[r2SCAN] tetragonal SmFe₂Si₂ (I4/mmm) (remark: 4f moments left out): magnetic moment = 1.01 μB/atom
[PBEsol] orthorhombic Ba₆Sr₄Ac₂Cu₃O₆N₆ (Immm): density = 6.33 g/cm³, energy above competing phases = 41 meV/atom, states at Fermi level = 0.36 per eV per atom
[PET-MAD, on structures that it relaxed and DFT didn't] (311)-oriented orthorhombic CoGa₂ surface (Fddd) (remark: on (311), nearest to Co): barrier to splitting adsorbed H2 by a learned potential, which relaxed the structures = 0.03 eV, transition-state energy for splitting H2 by a learned potential, which relaxed the structures = -0.31 eV, energy of H2's fragments side by side by a learned potential, which relaxed the structures = -0.33 eV
[r2SCAN+U] triclinic Ag₆Mn₅FeF₃₆ (P1̄): density = 4.50 g/cm³, energy above competing phases = 10 meV/atom, states at Fermi level = 0.34 per eV per atom
[r2SCAN] (001)-oriented monoclinic GaZr₄P₂Te₄ surface (P2/m): surface energy = 0.14 J/m2
[r2SCAN+rVV10] (010)-oriented monoclinic NaNbS₆ surface (Cc): surface energy = 0.24 J/m2
[r2SCAN] Ca3HgZn2Al10Te20 (P1): volume = 32.1 Å³/atom
[r2SCAN] hexagonal CsZr₂W₇Si₁₈N₃₆ (P6̄m2): density = 4.98 g/cm³, cohesive energy = 6.18 eV/atom, states at Fermi level = 0.157 per eV per atom
[DD-RSH-CAM with spin-orbit coupling] monoclinic RbSb (P2₁/c): theoretical excess of the least direct gap over the band gap by DD-RSH-CAM = 0.03 eV
[r2SCAN+rVV10] (101̄7)-oriented rhombohedral InGeTe₂ surface (R3̄m): surface energy = 0.39 J/m2
[r2SCAN] (313̄)-oriented monoclinic LaYO₃ surface (Cm): surface energy = 1.02 J/m2
[r2SCAN] (001)-oriented orthorhombic Li₃Ga₇N₈ surface (Pmc2₁) (remark: may be polar): surface energy = 0.90 J/m2
[r2SCAN] Sc2InS (R-3m): density = 4.71 g/cm³, energy above competing phases = 23 meV/atom, cohesive energy = 4.67 eV/atom, states at Fermi level = 0.50 per eV per atom
[r2SCAN] orthorhombic ThCuAu₈ (Cmcm): shear modulus = 27 GPa, Young's modulus = 77 GPa
[r2SCAN] orthorhombic LaTa₈C₈ (Cmmm) (remark: the magnetic order is undecided): magnetic moment = 0.04 μB/atom
[r2SCAN+rVV10] tetragonal Cs₂ZnTe₂ (P4̄m2): bulk modulus = 21 GPa
[HSE06] triclinic TlTaF₈ (P1̄): theoretical least direct gap = 5.27 eV, theoretical band gap with spin-orbit coupling = 5.25 eV
[r2SCAN] monoclinic Sr₂Ca₃Si₂N₆ (C2/m): magnetic moment = 0.00 μB/atom
[PBEsol] (310)-oriented monoclinic Ti₂Ir₂PtZn surface (C2/m): surface energy = 2.08 J/m2
[r2SCAN+rVV10] tetragonal ordered AlSb₀.₅P₀.₅ (I4̄2d): magnetic moment = 0.00 μB/atom
[RPBE] (112)-oriented tetragonal Co₆AlSi surface (P4/mmm): adsorption energy of COOH by RPBE = -0.65 eV, adsorption energy of HCOO by RPBE = -1.29 eV, adsorption energy of COOH less that of HCOO by RPBE = 0.64 eV
[r2SCAN] orthorhombic Y₅InAs₄ (Cmcm): theoretical band gap = 0.00 eV
[PBEsol] orthorhombic LaAl₂N₃ (Cmc2₁): shear modulus = 66 GPa, Young's modulus = 174 GPa
[PBEsol] tetragonal MgNbAl₂ (P4/mmm): bulk modulus = 109 GPa